First-principles data

Crystal  Symmetry  Case  Theory  Remark  Result
NbW3Mo  Fmm2  -  PBEsol  -  elastic Debye temperature 381.0 K
Al3GaP2Sb2  Pm  -  HSE06  doubtful: it includes the strain energy of another functional's geometry  energy of mixing from Ga2PSb and Al2PSb in the Pmn21 structure 15.15 meV/atom
TaSn2S4Se2  Cm  2D form, 1-layer  vdW-DF-cx  -  density of states within about 0.2 eV of the Fermi level 0.199 states/eV per atom
CsRbGd2Se4  P2/m  -  HSE06  doubtful: it includes the strain energy of another functional's geometry  energy of mixing from RbGdSe2 and CsGdSe2 in the R-3m structure 3.905 meV/atom
Mg4Au3Ga  P4/mmm  (110) surface, 6.9 Å film  r2SCAN  -  work function 4.0 eV
(10-11) Mg2In7 surface  P-31m  thickness t = 8.4 Å  r2SCAN  -  surface energy 0.3 J/m²
Ta2Ti3C5  R-3m  N substituting for C (next to 6 Ti), 1 in 20  r2SCAN+SOC  doubtful: it includes the strain energy of another functional's geometry  substitution energy -1.9 eV
Co4Ni5  I4/mmm  -  r2SCAN+rVV10  -  magnetic moment 1.2 μB per atom
MgTl2SiTe4  I-42m  -  PBEsol  -  electron effective mass 0.31 electron masses
Pt2Pd13  P-1  neutral Pd vacancy (site 1 of 7), 30-atom cell  r2SCAN  -  mean outward shift of the defect site's first shell of neighbours -0.047 Å; largest shift of a host atom 0.074 Å
MgCd2Zn3O6  P31m  -  SevenNet-0 (machine-learned potential)  -  formation energy -1.5 eV per atom
KTlCl2  R-3m  neutral V_Tl, 28-site supercell  r2SCAN  -  mean outward shift of the defect site's first shell of neighbours 0.184 Å; largest shift of a host atom 0.233 Å
alpha-Zn3V2O8  -  Te_Zn (site 1 of 2), 1-in-6 replacement  PBEsol  -  net spin moment of the cell 1.954 μB; largest spin moment on one atom 0.543 μB
Sc3Pt2Al  Immm  -  r2SCAN  -  lattice constant a 3.602 Å; lattice constant b 4.356 Å; lattice constant c 14.47 Å; density 8.075 g/cm³; mean distance to the nearest neighbour 2.708 Å; shortest distance between two atoms 2.671 Å
Sc2Ti2Sn2N  I4/mmm  -  MACE-MPA-0 (machine-learned potential)  -  volume 19 Å³ per atom
La2AsSb  P4/mmm  -  r2SCAN  -  density of states within about 0.2 eV of the Fermi level 0.052 states/eV per atom